formula & space group & case & expt. & functional & result \\
\hline
PtAu2Al6 & Immm & - & - & r2SCAN & crystallographic density Dx 7.78 g/cm^3; decomposition energy ΔEd (compound minus competing phases) -4 meV/atom; cohesive energy 4.44 eV/atom; N(EF) 0.32 per eV per atom \\
Y3AlN & Pm-3m & - & - & r2SCAN & crystallographic density Dx 4.71 g/cm^3; decomposition energy ΔEd (compound minus competing phases) -74 meV/atom; cohesive energy 5.21 eV/atom; N(EF) 0.40 per eV per atom \\
RhTeCl & C2/m & - & - & r²SCAN+D4 & crystallographic density Dx 6.27 g/cm^3; decomposition energy ΔEd (compound minus competing phases) -42 meV/atom \\
NaAl2Ge & P4/nmm & - & - & r2SCAN & crystallographic density Dx 3.16 g/cm^3; cohesive energy 3.20 eV/atom; N(EF) 0.228 per eV per atom \\
Na6O2(O2) & Immm & - & - & r²SCAN+rVV10 & crystallographic density Dx 2.44 g/cm^3; cohesive energy 3.08 eV/atom \\
CsLuO2 & P63/mmc & - & CsLuO2 (phase not stated): density = 7.8 g/cm³ & r2SCAN & crystallographic density Dx 7.99 g/cm^3; decomposition energy ΔEd (compound minus competing phases) 5 meV/atom; cohesive energy 5.54 eV/atom \\
NaHf2CO2 & P-3m1 & - & - & r2SCAN & crystallographic density Dx 9.61 g/cm^3; decomposition energy ΔEd (compound minus competing phases) 16 meV/atom; cohesive energy 6.78 eV/atom; N(EF) 0.14 per eV per atom \\
Sr2PdCuH6 & Fm-3m & - & - & r2SCAN & crystallographic density Dx 5.39 g/cm^3; decomposition energy ΔEd (compound minus competing phases) 58 meV/atom; cohesive energy 3.03 eV/atom; N(EF) 0.12 per eV per atom \\
Hg3Ga2S2Br4 & C2/m & - & - & r²SCAN+rVV10 & crystallographic density Dx 6.07 g/cm^3; decomposition energy ΔEd (compound minus competing phases) -4 meV/atom; cohesive energy 2.51 eV/atom \\
PbZn17Sn2S17 & P3m1 & - & - & r2SCAN & crystallographic density Dx 4.55 g/cm^3; decomposition energy ΔEd (compound minus competing phases) 32 meV/atom; cohesive energy 3.16 eV/atom; N(EF) 0.03 per eV per atom \\
ordered ZnGe0.5Si0.5Sb2 & I-4 & - & - & r²SCAN+rVV10 & crystallographic density Dx 5.41 g/cm^3; decomposition energy ΔEd (compound minus competing phases) 28 meV/atom; cohesive energy 2.94 eV/atom \\
ordered RbK0.5Na0.5O & Ibam & - & - & r²SCAN+rVV10 & crystallographic density Dx 3.72 g/cm^3; decomposition energy ΔEd (compound minus competing phases) 18 meV/atom; cohesive energy 2.77 eV/atom \\
Li2CuPb & F-43m & - & - & r2SCAN & crystallographic density Dx 7.24 g/cm^3; decomposition energy ΔEd (compound minus competing phases) 44 meV/atom; cohesive energy 2.70 eV/atom; N(EF) 0.25 per eV per atom \\
CsAgSi2Cl6 & Fm-3m & - & - & r²SCAN+rVV10 & crystallographic density Dx 3.37 g/cm^3; decomposition energy ΔEd (compound minus competing phases) 494 meV/atom; cohesive energy 3.06 eV/atom; N(EF) 0.11 per eV per atom \\
Sr2As & I4/mmm & - & - & PBEsol & crystallographic density Dx 4.39 g/cm^3; N(EF) 0.32 per eV per atom \\
Ba4Ti3SnO12 & Cm & spin polarization neglected & - & r²SCAN+rVV10 & crystallographic density Dx 6.40 g/cm^3; cohesive energy 6.32 eV/atom \\